Simulation summary

formula; symmetry; system; theory; result
GeSiS3; P21/c; N on S's site, site 4e at 0.22 0.53 0.44; HSE06; "(0/+) charge transition level above the VBM 0.42 eV; (0/+) charge transition level below the CBM 2.48 eV; (-/0) charge transition level above the VBM 0.76 eV; (-/0) charge transition level below the CBM 2.14 eV"
TmNiSi2(010) slab; #63; Si termination above Tm; r2SCAN; WF 4.97 eV